Computed values

* mercury cobalt oxide HgCo2O4 in Fd-3m, temperature: 300: r²SCAN+U phonon thermal conductivity κph in the direction where it is highest, from the Boltzmann equation with r2SCAN+U at 300 K 11.13 W/m-K, r2SCAN+U BTE mean phonon thermal conductivity at 300 K neglecting phonon-isotope scattering 11.24 W/m-K, relative weight of four-phonon processes in the scattering of heat-conducting phonons at 300 K (r2SCAN+U Boltzmann transport) 7.2 %, MFP above which phonons contribute half of κL at 300 K from the Boltzmann transport equation with r²SCAN+U 15.8 nm, r2SCAN+U phonon thermal conductivity in the a direction at 300 K from Boltzmann transport theory 11.13 W/m-K, r2SCAN+U phonon thermal conductivity in the b direction at 300 K from the Boltzmann transport equation 11.13 W/m-K
* ZnNi2SeO6 in R-3, temperature: 300: r²SCAN+U (remark: without scattering by spins) phonon thermal conductivity κph in the direction where it is highest, from the Boltzmann equation with r2SCAN+U at 300 K 7.72 W/m-K, r2SCAN+U BTE mean phonon thermal conductivity at 300 K neglecting phonon-isotope scattering 6.09 W/m-K, r2SCAN+U phonon thermal conductivity in the a direction at 300 K from Boltzmann transport theory 7.72 W/m-K, r2SCAN+U phonon thermal conductivity in the b direction at 300 K from the Boltzmann transport equation 7.72 W/m-K, c-axis lattice thermal conductivity at 300 K from the Boltzmann transport equation with r2SCAN+U 2.51 W/m-K